First-principles data

Pb at the Cu position (Pb_Cu) (site 1 of 3) in Cu3Ga3Se2Te4 (space group C2, No. 5) (substituted fraction x = 1/6) was studied in HSE06, where its calculated widest gap near the Fermi level equals 0.483 eV and its calculated gap between filled and empty levels equals 0.000 eV.

Al at the Mn position (Al_Mn) in Ag4Mn3Te8 (space group R-3m, No. 166) (substituted fraction x = 1/6) was studied in PBEsol, where its density of states within about 0.4 eV of the Fermi level equals 0.559 states/eV per atom, its spin polarisation near the Fermi level equals 3.62 %, its net spin moment of the cell equals 15.93 μB and its largest spin moment on one atom equals 3.378 μB.